DFT results

formula; symmetry; case; experimental value; functional; wavenumber of the lowest-lying optical phonon at the Brillouin zone centre (negative if imaginary) [cm^-1]; average lattice thermal conductivity at 300 K [W/m-K]; directionally averaged lattice thermal conductivity at 300 K without isotope scattering [W/m-K]
monoclinic magnesium metasilicate (MgSiO₃); No. 12; biaxially strained by +2.4% in the (001) plane; unstrained MgSiO3 (enstatite, Pbca): thermal conductivity 4.34 W/(m K) (293 K); GGA-PBEsol; 143.5; 17.59; 17.83